Calculations on Ho2ReO5 in I4/m, #87 with r2SCAN shifted to the HSE06 gap (remark: 4f levels left out) yield a calculated offset of the absorption onset above the band gap of 0.08 eV, an E_onset (direct absorption, α = 10/μm) of 3.73 eV, an α_direct at λ = 589 nm of 1.7 per μm and a limiting efficiency of a 0.5-micrometre-thick solar cell based on the direct absorption spectrum of 19.0 %.
Calculations on Dy5C2Br9 in P21/c with r2SCAN+rVV10 shifted to the HSE06 gap (remark: 4f levels left out) yield a calculated offset of the absorption onset above the band gap of 0.45 eV, an E_onset (direct absorption, α = 10/μm) of 2.86 eV, an α_direct at λ = 589 nm of 1.1 per μm and a limiting efficiency of a 0.5-micrometre-thick solar cell based on the direct absorption spectrum of 15.3 %.
With r2SCAN+U shifted to the HSE06 gap, we obtain for K4Cr2O7 in C2, #5 a calculated offset of the absorption onset above the band gap of 0.00 eV, an E_onset (direct absorption, α = 10/μm) of 2.44 eV, an α_direct at λ = 589 nm of 0.00 per μm and a limiting efficiency of a 0.5-micrometre-thick solar cell based on the direct absorption spectrum of 10.8 %.
With r2SCAN+rVV10 shifted to the HSE06 gap, we obtain for Rb8CmO6 in P-1, #2 a calculated offset of the absorption onset above the band gap of 0.07 eV, an E_onset (direct absorption, α = 10/μm) of 3.48 eV, an α_direct at λ = 589 nm of 0.012 per μm and a limiting efficiency of a 0.5-micrometre-thick solar cell based on the direct absorption spectrum of 19.5 %.